First-principles data

Ba4Zn4Sn19 (space group I-43m), temperature: 300 by Boltzmann equation in PET-MAD, on a structure that the potential relaxed and DFT didn't → average κL at 300 K (MLIP, BTE) 0.28 W m-1 K-1, lattice thermal conductivity along the most conductive direction at 300 K from the Boltzmann transport equation with a machine-learned potential 0.28 W m-1 K-1, lattice contribution to the thermal conductivity at 300 K, minimized over direction (Boltzmann equation, ML interatomic potential) 0.28 W m-1 K-1, ratio of κL along the most conductive direction to that along the least conductive at 300 K (Boltzmann transport, ML interatomic potential) 1.00, average lattice thermal conductivity without isotope scattering at 300 K from the Boltzmann transport equation with a machine-learned interatomic potential 0.28 W m-1 K-1, mean frequency-normalised phonon linewidth at 300 K from MLIP-based Boltzmann transport 6.70 %
BN (space group P63/mmc), temperature: 300, grain: 20 by Boltzmann equation in PET-OMAD, on a structure that the potential relaxed and DFT didn't → average κL at 300 K (MLIP, BTE) 200.48 W m-1 K-1, lattice thermal conductivity along the most conductive direction at 300 K from the Boltzmann transport equation with a machine-learned potential 299.11 W m-1 K-1, lattice contribution to the thermal conductivity at 300 K, minimized over direction (Boltzmann equation, ML interatomic potential) 3.21 W m-1 K-1, ratio of κL along the most conductive direction to that along the least conductive at 300 K (Boltzmann transport, ML interatomic potential) 93.07, average lattice thermal conductivity without isotope scattering at 300 K from the Boltzmann transport equation with a machine-learned interatomic potential 240.23 W m-1 K-1, mean frequency-normalised phonon linewidth at 300 K from MLIP-based Boltzmann transport 0.40 % [expt.: BN (zincblende, F-43m): thermal conductivity 7.6 W/(cm K) (298 K)]
MgKAs (space group P4/nmm), temperature: 300 by Boltzmann equation in PET-MAD, on a structure that the potential relaxed and DFT didn't → average κL at 300 K (MLIP, BTE) 4.20 W m-1 K-1, lattice thermal conductivity along the most conductive direction at 300 K from the Boltzmann transport equation with a machine-learned potential 5.44 W m-1 K-1, lattice contribution to the thermal conductivity at 300 K, minimized over direction (Boltzmann equation, ML interatomic potential) 1.73 W m-1 K-1, ratio of κL along the most conductive direction to that along the least conductive at 300 K (Boltzmann transport, ML interatomic potential) 3.15, average lattice thermal conductivity without isotope scattering at 300 K from the Boltzmann transport equation with a machine-learned interatomic potential 4.27 W m-1 K-1, mean frequency-normalised phonon linewidth at 300 K from MLIP-based Boltzmann transport 1.51 %
PdNiO2 (space group Pmmm), temperature: 300 by Boltzmann equation in PET-MAD, on a structure that the potential relaxed and DFT didn't → average κL at 300 K (MLIP, BTE) 109.24 W m-1 K-1, lattice thermal conductivity along the most conductive direction at 300 K from the Boltzmann transport equation with a machine-learned potential 129.80 W m-1 K-1, lattice contribution to the thermal conductivity at 300 K, minimized over direction (Boltzmann equation, ML interatomic potential) 94.96 W m-1 K-1, ratio of κL along the most conductive direction to that along the least conductive at 300 K (Boltzmann transport, ML interatomic potential) 1.37, average lattice thermal conductivity without isotope scattering at 300 K from the Boltzmann transport equation with a machine-learned interatomic potential 126.14 W m-1 K-1, mean frequency-normalised phonon linewidth at 300 K from MLIP-based Boltzmann transport 0.40 %